Computed values

| Compound | Symmetry | Functional | Result |
|---|---|---|---|
| monoclinic Zn4(P2S6)3 | C2/m | r²SCAN+rVV10 shifted to the HSE06 gap | principal refractive index at 589 nm (axis inclined 37° to c) 2.27; n (λ = 589 nm, E at 32° to a) 2.42; index of refraction for b-polarized light (589 nm) 2.47 |
| tetragonal niobium ruthenium boride Nb3Ru5B2 | P4/mbm | DFT-r2SCAN | modulus of elasticity in shear 159 GPa; modulus of elasticity in tension 402 GPa; Poisson ratio 0.27; volumetric mass density 10.1 g/cm³; K 288 GPa; A^U 0.03 |